tetragonal Ag2 Ba1 Ge1 S4 [I4̄2m, no. 121] by DD-r2SCANH with spin-orbit coupling → calculated band gap 2.09 eV [expt.: band gap = 2.12 eV (tetragonal)]